DFT results

a-SiO₂ with F at an areal density of 4.1 × 10¹⁴ cm⁻², etch step (*O)SiF3 + HF(g) → *OH + SiF4(g) (HF breaking the last Si-O back bond; once the site has reacted with 1 HF), at the Si that starts bonded to F at 1.56, F at 1.57, F at 1.57 and O at 1.61 Å, whose 1.61 Å bond breaks, 1.45 nm² cell by transition-state theory on r2SCAN+rVV10 (remark: this method missed its lab check on barriers; one patch of a glass that a learned potential made; one site of one small amorphous model; the surface is metastable, as it has a lower form) -> log10 of the elementary-step rate per free surface site in s⁻¹ from the gas at p = 1 Torr and T = 25 °C -9.2, log10 of the elementary-step rate per free surface site in s⁻¹ from the gas at p = 1 Torr and T = 250 °C -4.2, log10 of the elementary-step rate per free surface site in s⁻¹ from the gas at p = 1 Torr and T = 600 °C -1.5, log10(k/s⁻¹) for barrier crossing from the adsorbed state at 25 °C -3.8, log10(k/s⁻¹) for barrier crossing from the adsorbed state at 250 °C 2.6
originally bare m-HfO₂(1̄11) slab with 3.1 S atoms/nm² substituted on O sites, reaction O(surface) + H2S(g) → S(surface) + H2O(g), 1.31 nm² cell by rev-vdW-DF2//r2SCAN+rVV10 (remark: not checked against measurements) -> cumulative average reaction energy up to this coverage, starting from zero -0.06 eV, average reaction energy from 1.5 per nm² to this coverage 0.16 eV
ZnGaInO₄ (#10), V_Zn–Hᵢ pair, with its cations ordered, net spin 1 μB at charge 0 and 0 μB at charge -1 by r2SCAN meta-GGA (remark: one charge is never the lowest (negative U); such barriers missed their lab check, and real ones can be far lower) -> classical electron trapping barrier from configuration-coordinate potential energy curves, defect charge 0 before capture 0.70 eV
otherwise adsorbate-free Si(001) 2×1 surface with one Ga atom in the subsurface directly under the adsorption site, reaction H* + H* → H2(g) (recombinative desorption) at the two atoms of one dimer (Si-H and Si-H), 2.36 nm² cell by r2SCAN+rVV10 (remark: not checked against measurements) -> energy of reaction to the separated products 2.05 eV, reaction energy to the adsorbed products, before desorption 2.00 eV, desorption energy E_des (gaseous product) 0.05 eV
vapor-phase conversion of In(CH₃)₃ and AlH(CH₃)₂ into InH(CH₃)₂ and Al(CH₃)₃ by exchange of ligands by PBE0-D3(BJ)//ωB97X-D3(BJ) (remark: not checked against measurements) -> enthalpy of reaction at 298 K -25.3 kJ/mol
amorphous In-Zn mixed oxide with a molar In-to-Zn ratio of 1:2, In atom (bonded to 6 O; 3.72 Å from the defect) at interstitial H (charge +1; as a hydroxyl; nearest metals Zn at 2.3 Å, In at 2.6 Å, In at 2.8 Å, In at 2.9 Å and Zn at 3.2 Å) by LAK on r2SCAN geometries (remark: such values missed their lab check, which had only other elements; a learned potential made the glass) -> C_Q(¹¹⁵In) 316 MHz
substitutional Ge at a site 3.0 Å below the Ru(101̄0) surface by rev-vdW-DF2 (remark: this method missed its lab check on pure metals) -> substitutional energy of Ge at the Ru site (μ_Ge and μ_Ru from the pure solids) 0.50 eV, ΔE_seg (this site minus the equivalent site at 4.6 Å depth) 0.17 eV
gas-phase dissociation Mo(EtCp)2⁺ → Mo(EtCp) + EtCp⁺ by ωB97M-V//ωB97X-D3(BJ) (remark: not checked against measurements; a ground state's spin is unsure) -> D(0 K) 7.83 eV
W (#229), point defect Brᵢ, most stable site, Br next to 5 W, host W displaced off the lattice sites, Br taken from Br2 gas by PBEsol on rescaled r2SCAN geometries (remark: not checked against measurements; the small cell strains the interstitial, raising its energy) -> solution energy without ZPE correction 10.66 eV, heat of solution with the ZPE correction calculated in r2SCAN 10.71 eV
V_O near the a-HfO₂/a-InGa₃Zn₂O₈ interface, 6.3 Å into the amorphous InGa3Zn2O8 from interface 1, total charge +1, reaction: H in the O vacancy → the vacancy + H on a nearby anion by HISS (remark: one path at one site in one model; not checked against measurements) -> ΔE‡ (forward) 1.36 eV
the reaction Si2H6* → 2 SiH3* on Mo(110) precovered with 7.1 F per nm², 1.12 nm² cell by harmonic transition-state theory on optB88-vdW//rev-vdW-DF2 (remark: the same calculation in rev-vdW-DF2 missed its lab check on clean surfaces' barriers; the layer rearranges into a higher form than its reference, and a lower one may exist; an adsorbed state may be short-lived; further bonds break past the saddle) -> lg(k_rev/s⁻¹) at 300 °C, site-normalised, unit coverages 4.4
hydroxylated wurtzite ZnO(0001) with a bridging OH density of 5.6 × 10¹⁴ cm⁻², C atom (in C2H5O; bonded to 2 H, O and C) of reacted EtOH (split into C2H5O (on Zn) and H (on O)), coverage 0.92 per nm² by PBEsol ΔSCF on r2SCAN+rVV10 geometries (remark: not checked against measurements; the slab has an unscreened polarization field; other products may be lower) -> core-level C 1s binding-energy shift (relative to C bonded to 2 H, O and C in gaseous EtOH) -2.91 eV
free-standing monolayer h-BN with a Stone-Wales defect and one adsorbed Sn atom, at the transition state for passing through by r2SCAN+rVV10 (remark: the atom heals the defect) -> z (mid-plane of the sheet = 0) 0.53 angstrom, Bader charge of Sn 1.35 e, Hirshfeld moment on Sn 0.06 Bohr magnetons, total magnetisation 0 Bohr magnetons, minimum Sn–N distance 1.96 angstrom, minimum Sn–B distance 2.42 angstrom
Al(CH₃)₂F(ads) → Al(CH₃)₂(ads) + F(ads) on CoAl(110) with mixed Al/Co termination by harmonic transition-state theory on RPBE//rev-vdW-DF2 -> 200 °C forward rate constant, log10(k/s⁻¹) 7.6, 300 °C forward rate constant, log10(k/s⁻¹) 8.6, 400 °C forward rate constant, log10(k/s⁻¹) 9.3, lg(k_rev/s⁻¹) at 300 °C, site-normalised, unit coverages 11.7, reactive sticking coefficient at 300 °C (log10) -5.2
polar o-HfO₂ with 6.25% of the cations replaced by Mn and 3.12% of the O sites left vacant as compensation, stress-free, one quasi-random Hf30Mn2O62 cell, uniform polarization reversal with the polar and spacer layers swapping roles by r2SCAN+rVV10 (remark: this method missed its lab check; real films switch at far lower fields) -> ideal coercive field from the steepest point of the switching energy profile, forward 14.8 MV/cm, intrinsic coercive field for backward switching, from the steepest slope of the energy path 9.7 MV/cm
RhO* dissociation to Rh* and O* on the Rh(111) surface by optB88-vdW//rev-vdW-DF2 (remark: this method puts whole depositions too far uphill) -> energy of reaction with all species adsorbed separately -0.28 eV
interstitial H in amorphous In-Ga-Zn oxide (In:Ga:Zn = 1:3:6), charge -1, with H bonded to Zn at 1.75 Å, Zn at 1.78 Å, and 2.60 Å from the nearest O by r2SCAN meta-GGA (remark: a learned potential made the glass; this method's wavenumbers just missed their lab check) -> highest H vibrational frequency in the harmonic approximation 1393 cm^-1, Bader charge of H -0.48 e
Hg₂Ca₃ (#127), r2SCAN structure by r2SCAN + spin-orbit coupling + Boltzmann transport with a constant mean free path (remark: not checked against measurements) -> transverse Lorentz-force magnetoresistance Δρ/ρ (mean over three axes, B × MFP = 100 T nm) 4.8 %, transverse Lorentz-force magnetoresistance Δρ/ρ (mean over three axes, B × MFP = 1000 T nm) 99 %, longitudinal orbital magnetoresistance Δρ/ρ at Bℓ = 100 T nm, averaged over three axes 0.60 %, longitudinal orbital magnetoresistance Δρ/ρ at Bℓ = 1000 T nm, averaged over three axes 9.1 %
2H-WS₂, C_S–N_S pair, 2H polytype, at the measured lattice, charge -1, atom: C with 1 N at 1.68 Å and 3 W at 2.03 Å, part of the defect by HSE06 ΔSCF on r2SCAN geometries (remark: such values missed their lab check) -> C 1s BE shift referenced to the carbon-on-sulfur defect with charge -2 2.22 eV
NbAl3 (I4/mmm), H migration by the interstitial mechanism, no tunneling, in the fastest direction, within the (001) plane, under 1 bar of H2, as if the solution stayed dilute and no compound formed by r2SCAN + harmonic transition-state theory (remark: not checked against measurements) -> log₁₀ of the permeability Φ (atoms m⁻¹ s⁻¹) at 100 °C 5.4, log₁₀ of the permeability Φ (atoms m⁻¹ s⁻¹) at 400 °C 11.6, log₁₀ of the permeability Φ (atoms m⁻¹ s⁻¹) at 800 °C 14.5
zincblende SiGe, B_Si–V_Si pair, an ordered alloy, charge -1, spin 1, about Cs symmetry by PBEsol on HSE06 geometries -> net unpaired spin on all boron atoms combined 0.01 electrons, net unpaired spin on all germanium atoms combined 1.22 electrons, net unpaired spin on all silicon atoms combined 0.77 electrons
ZrHfO₄ (#2), point defect Cu_Zr, an ordered alloy, with the pure elements as reservoirs by HSE06 hybrid DFT (remark: a hybrid suits this metal reservoir poorly; not checked against measurements) -> energy of defect formation with the Fermi level at the gap centre 9.43 eV, stable charge state q at midgap E_F -2 e, formation energy at the VBM for charge state +3 10.08 eV, formation energy at the VBM for charge state +2 10.70 eV, formation energy at the VBM for charge state +1 11.35 eV, formation energy at the VBM for charge state -1 13.44 eV
beta-Ga₂O₃ (#12), point defect C_O, charge +4, on the O site with 3 Ga at 1.84 to 1.94 Å, atom: C with 3 O at 1.28 to 1.30 Å, part of the defect by r2SCAN ΔSCF (remark: such values missed their lab check) -> initial-state term of ΔE_B(C 1s) (reference: interstitial C, defect charge +4) -0.34 eV
hydroxylated MgO(111), with 13.1 bridging OH per nm², band of the O-H stretch of weakly hydrogen-bonded OH bonded to Hf and three Mg (2 modes per cell) at the reacting site after the step O-H* + HfCl4 → O-HfCl3* + HCl, 0.9 nm² cell by DFT (PBEsol) (remark: not checked against measurements; the product may have lower forms; rough, from few k-points) -> total in-plane IR intensity per cell (both components added) 83 km/mol
C2H4 adsorbed on Pt(111) by rev-vdW-DF2 (remark: this method missed its lab check on binding energies) -> G_ads (harmonic), 10 Pa, 200 °C -0.23 eV, G_ads (harmonic), 10 Pa, 300 °C 0.02 eV, G_ads (harmonic), 10 Pa, 400 °C 0.27 eV
a-InGaZnO (In:Ga:Zn = 3:1:2), In atom (bonded to 6 O at 2.08 to 2.54 Å), defect-free, quenched sample 7 by HSE06 on r2SCAN geometries (remark: such values missed their lab check, which had only other elements; a learned potential made the glass) -> C_Q(¹¹⁵In) -154 MHz
GaF3(01-12) at its fivefold site, reaction Ga(CH3)* + 2 F* → Ga vacancy + GaF2(CH3)(g) at a top Ga atom (originally bonded to 5 F), 2.01 nm² cell by rev-vdW-DF2//r2SCAN+rVV10 (remark: not checked against measurements; a state may be metastable) -> desorption energy of the etching product 2.81 eV
amorphous SiO₂ film on amorphous InGaZnO₄, In atom (bonded to 6 O at 2.11 to 2.26 Å; 2.5 Å from the defect's centre; 6.5 Å into the amorphous InGaZnO4 from the interface) at an O vacancy with added H (charge +3; 6.3 Å into the amorphous InGaZnO4 from the interface) in a stack by PBEsol ΔSCF on HSE06 geometries (remark: atoms' shifts narrowly missed their lab check; one small model of the interface; includes a wider rearrangement of the stack; atoms move off their sites; the passivant doesn't stay bonded at the defect) -> In 3d binding energy shift relative to the average inside the defect-free amorphous InGaZnO₄ 0.76 eV, initial-state part of ΔE_B(In 3d) w.r.t. the mean E_B of interior sites in amorphous InGaZnO₄ with the defect absent 0.77 eV, core-hole relaxation contribution to the In 3d chemical shift vs. the defect-free a-InGaZnO₄ interior average -0.01 eV
a-InGaZnO (In:Ga:Zn = 5:1:3), In atom (bonded to 5 O at 2.09 to 2.22 Å), defect-free, quenched sample 3 by LAK on r2SCAN geometries (remark: such values missed their lab check, which had only other elements; a learned potential made the glass; the sign means little, as η is near 1) -> C_Q(¹¹⁵In) -152 MHz
gas-phase ion-pair dissociation e⁻ + AlH₃(NH₃) → AlH₂(NH₃)⁺ + H⁻ + e⁻ by PBE0-D3(BJ)//ωB97X-D3(BJ) (remark: not checked against measurements) -> minimum energy thermochemically required for the reaction at 0 K 8.57 eV
clean C54-TiSi₂(001), Cl atom (bonded to H, and to Ti of the surface) of intact adsorbed HCl, coverage 0.64 per nm² by RPBE ΔSCF on r2SCAN+rVV10 geometries (remark: its lab check passed, but had no case like this; the thin slab distorts; the surface is metastable, as it has a lower form; at best metastable, as a reacted form is lower) -> Cl 2p3/2 core-level binding energy (CLBE, Fermi-level reference, aligned to one measured peak) 201.04 eV
monoclinic ZrO₂, point defect Re_Zr, net spin 2 μB at charge -1 and 1 μB at charge -2, in a metastable form at charge -1 by HSE06 hybrid DFT (remark: one charge is never the lowest (negative U); the spin is unsure; such energies were too low in their lab check) -> vertical photoionisation energy for electron release from charge state -2 1.48 eV